Within DFT-r2SCAN, the (001) surface plane of ScTi5Co6 (#71) (6.3 Å film) (remark: doubtful) is found to have a density of states within about 0.2 eV of the Fermi level of 0.819 states/eV per atom, a spin polarisation near the Fermi level of -8.35 % and a largest spin moment on one atom of 1.367 μB.
Within DFT-r2SCAN, a (010) film of La3Bi7 (about 13 Å thick, with Sn for the outermost Bi) (remark: doubtful) is found to have a density of states within about 0.2 eV of the Fermi level of 0.665 states/eV per atom.
The (110) surface plane of Pd3Te (#82) (14.4 Å film) was studied in WC, where its density of states within about 0.2 eV of the Fermi level equals 0.453 states/eV per atom.
Within DFT (LDA), a (100) slab of PdZrSb2 (about 8 Å thick (on the ordered crystal's own axes), with Sn for the outermost Sb) is found to have a density of states within about 0.2 eV of the Fermi level of 0.695 states/eV per atom.
Within DFT-PBEsol, the (111) surface plane of Ti3Ga (#221) (13.7 Å film) is found to have a density of states within about 0.2 eV of the Fermi level of 1.333 states/eV per atom.
Within mTASK, the (100) surface plane of Rh2Si (#62) (10.7 Å film) is found to have a density of states within about 0.2 eV of the Fermi level of 0.669 states/eV per atom.
The (100) surface of Cu2InSn (Pmmn) (4.1 Å film) was studied in DFT (LDA) (remark: doubtful), where its density of states within about 0.2 eV of the Fermi level equals 0.571 states/eV per atom.
The (0001) surface plane of V4Mo (#166) (13.0 Å film) was studied in DFT-HSE06, where its density of states within about 0.2 eV of the Fermi level equals 1.001 states/eV per atom.
The (110) surface plane of Ag4Cu (#47) (6.8 Å film) was studied in r2SCAN+SOC (remark: doubtful), where its density of states within about 0.2 eV of the Fermi level equals 0.339 states/eV per atom.
The (101) surface plane of FeCu2Al4 (#139) (3.8 Å film) was studied in DFT-PBEsol, where its density of states within about 0.2 eV of the Fermi level equals 0.552 states/eV per atom.
The (110) surface of MgHf3N (Cmcm) (9.4 Å film) was studied in DFT-PBEsol, where its density of states within about 0.2 eV of the Fermi level equals 0.986 states/eV per atom.
Within DFT-PBEsol, the (001) surface of Ti5Co6Zn (Immm) (12.4 Å film) is found to have a density of states within about 0.2 eV of the Fermi level of 0.734 states/eV per atom and a largest spin moment on one atom of 0.000 μB.
The (100) surface plane of Rh2O3(II)-type ferric oxide (6.9 Å film) was studied in DFT-r2SCAN, where its density of states within about 0.2 eV of the Fermi level equals 0.492 states/eV per atom, its spin polarisation near the Fermi level equals -62.78 % and its largest spin moment on one atom equals 3.994 μB.
Zr2Sn (#129) was studied in DFT-PBEsol, where its density of states within about 0.2 eV of the Fermi level equals 0.730 states/eV per atom, its shear modulus (Hill average) equals 33.45 GPa, its Young's modulus (Hill average) equals 91.08 GPa, its elastic constant C11 equals 122.8 GPa, its elastic constant C12 equals 110.9 GPa and its elastic constant C13 equals 79.08 GPa.
The (11-20) surface plane of IrRhZn4Si2 (#187) (10.1 Å film) was studied in DFT (LDA), where its density of states within about 0.2 eV of the Fermi level equals 0.321 states/eV per atom.
Within DFT-r2SCAN, the (100) surface plane of SrPt2GaAl (#119) (4.2 Å film) (remark: doubtful) is found to have a density of states within about 0.2 eV of the Fermi level of 0.611 states/eV per atom.
Within DFT (LDA), Li2UN2 (#164) is found to have a density of states within about 0.2 eV of the Fermi level of 0.976 states/eV per atom, a spin polarisation near the Fermi level of 33.00 % and a largest spin moment on one atom of 1.124 μB.
Within DFT-HSE06, the (110) surface plane of Ti3Cu2Ga (#123) (7.9 Å film) is found to have a density of states within about 0.2 eV of the Fermi level of 0.759 states/eV per atom.
Within BEEF-vdW, the (100) surface plane of BaCaPt (#129) (11.8 Å film) is found to have a density of states within about 0.2 eV of the Fermi level of 0.554 states/eV per atom.
V2CrCo (P4/mmm) was studied in PBEsol+SOC, where its density of states within about 0.2 eV of the Fermi level equals 1.028 states/eV per atom, its largest spin moment on one atom equals 0.776 μB and its largest orbital moment on one atom, in size equals 0.030 μB.
Within DFT-HSE06, the (010) surface of Hf2NiGeSi (C2/m) (3.9 Å film) is found to have a density of states within about 0.2 eV of the Fermi level of 0.337 states/eV per atom.
Within DFT-HSE06, SrRuPF (#129) is found to have a density of states within about 0.2 eV of the Fermi level of 0.180 states/eV per atom.
Within mTASK, the (110) surface plane of ordered Hf0.5Ti0.5Ag (#99) (7.1 Å film) is found to have a density of states within about 0.2 eV of the Fermi level of 0.801 states/eV per atom.
The (001) surface of Ag8Zn2Ga (C2/m) (12.2 Å film) was studied in DFT-PBEsol, where its density of states within about 0.2 eV of the Fermi level equals 0.358 states/eV per atom.